Simulation summary

β-Si3N4 [P63/m], N on Si's site, charge +2, Cs symmetry by HSE06 at r2SCAN's lattice -> mean N–N distance (defect N to 3 neighbours) 1.345 angstrom